Si: silicon with 2 Si added, in charge state +2, structure e219ac by PBEsol -> energy from the start -0.66 eV